Simulation summary

Calculations on Ti(CH₃)(NH₂)Cl₃* → Ti(CH₃)Cl₃* + NH₂* on N/Ti-terminated TiN(100) with rev-vdW-DF2 yield a d(Ti–N) at the transition state for the bond being cleaved of 3.01 angstrom, a magnitude of the TS imaginary frequency with the slab atoms held fixed of 170 1/cm, a net Bader charge on the adsorbate in the activated complex of -1.16 e and a ZPE difference between transition state and initial state of -0.02 eV.